At the r²SCAN+rVV10 level, a surface O atom (bonded to Si, and to Sb of the adsorbate; 0.4 Å below the adsorbate-free surface's top heavy atom) beside the adsorbed product of the step O-Sb(OEt)2* + Sb(SiMe3)3 → O-Sb(OEt)(Sb(SiMe3)2)* + SiMe3(OEt) (earlier: Sb(OEt)3 binds at O-H and loses OEt as EtOH) on α-cristobalite SiO2(101) with 4.9 single silanols per nm² (coverage 0.61 per nm²) (remark: the product may have lower forms) shows a bond length O-Si of 1.60 Å and a bond length O-Sb (to the adsorbate) of 1.96 Å.